DFT results

According to OFR2, an As-for-Ge substitution (AsGe) (site 3 of 10) in Sn$_{2}$Ge$_{5}$ (tin germanide) [Cm] (1-in-30 replacement) (remark: doubtful: it includes the strain energy of another functional's geometry) has a substitution energy E$_{sub}$ of 0.19 eV.

At the PET-OMat-S (machine-learned potential) level, a Co-for-Fe substitution (CoFe) in LiSr$_{2}$Fe$_{2}$N$_{3}$ (lithium strontium iron nitride) [C2/c] (1-in-8 replacement) shows a substitution energy E$_{sub}$ of 0.21 eV.

At the DFT-HSE06 level, Pd substituting for Pt (site 1 of 3) in BaPt2P3 [P21/c] (1 in 8) (remark: doubtful: it includes the strain energy of another functional's geometry) shows a substitution energy E$_{sub}$ of 0.59 eV.

According to mBEEF, a Si-for-In substitution (SiIn) (site 2 of 2) in In$_{2}$GaAl$_{3}$P$_{6}$ (indium gallium aluminum phosphide) [Pm] (1-in-4 replacement) (remark: doubtful: it includes the strain energy of another functional's geometry) has a substitution energy E$_{sub}$ of 1.34 eV.

According to MS1, a Ta-for-Sn substitution (TaSn) in NaCl-type tin monoselenide (1-in-16 replacement) (remark: doubtful: it includes the strain energy of another functional's geometry) has a substitution energy E$_{sub}$ of 2.04 eV.

At the DFT-HSE06 level, a Cl-for-B substitution (ClB) in WB (tungsten monoboride) [C2/c] (1-in-14 replacement) shows a substitution energy E$_{sub}$ of 7.30 eV.

At the PET-MAD-S 1.6 (machine-learned potential) level, a Ge-for-Si substitution (GeSi) (site 2 of 3) in Mg$_{9}$Si$_{5}$ (magnesium silicide) [P6$_{3}$/m] (1-in-10 replacement) shows a substitution energy E$_{sub}$ of -0.37 eV.

At the r²SCAN+D3(BJ) level, a Cl-for-O substitution (ClO) in Bi$_{2}$O$_{2}$Te (bismuth oxytelluride) [I4/mmm] (1-in-10 replacement) shows a substitution energy E$_{sub}$ of 2.40 eV.

At the DFT-HSE06 level, P substituting for O (site 3 of 4) in Ba2WO5 [Pnma] (1 in 20) (remark: doubtful: it includes the strain energy of another functional's geometry) shows a substitution energy E$_{sub}$ of 6.57 eV.

According to PBEsol+D3(BJ), S substituting for Se (6-fold site) in Sb2Se2Te [R3m] (1 in 14) (remark: doubtful: it includes the strain energy of another functional's geometry) has a substitution energy E$_{sub}$ of -0.19 eV.

According to DFT-r2SCAN, Sr substituting for Y in ThSi2-type YSi2 [I41/amd] (1 in 10) has a substitution energy E$_{sub}$ of 0.82 eV.

At the DFT-PBEsol level, P substituting for Se (site 5 of 5) in Hg6SSe5 [P1] (1 in 10) shows a substitution energy E$_{sub}$ of 1.13 eV.